Crystal & Space group & Case & Method & Calculated electronic band gap [eV] \\
\hline
RuNi2Si4 & R-3m & - & DFT-HSE06 & 0.00 \\
W2VS3Se3 & Cm & +3% biaxial strain in the (100) plane & PBEsol+DMFT & 0.00 \\